DFT results

With r²SCAN, we obtain for hexagonal ZnMg3Ca2 (P63/mmc, hexagonal) an α_sol (flat surface) of 24 %, a negative of the ratio of the real to the imaginary part of the permittivity at 555 nm of 1.48, a 555 nm reflectivity of 75 %, a T_vis (daylight, 10 nm thick film) of 36 %, a polarization-dependent reflectance difference (555 nm) of 7 points and an intermediate principal plasma energy normalized to the largest of 0.86. Calculations on LiCu2Zn2Ga (P-3m1) with GGA-PBEsol yield a fully quasi-harmonic average linear thermal expansivity at 300 K using the PBEsol functional of 25.6 ppm/°C and a PBEsol share of the thermal expansion from γ > 0 modes offset by γ < 0 modes at 300 K of 0.0 %. Calculations on trigonal SnIn7Ca (P3m1, trigonal) with r²SCAN yield an enthalpy of formation of -0.1 eV atom⁻¹. Calculations on T′-phase CuEu2O4 with r²SCAN yield a crystal density of 7.95 g/cm^3, a signed distance to the hull of all other phases (positive above) of -19 meV atom⁻¹ and a cohesive energy per atom of 5.28 eV atom⁻¹.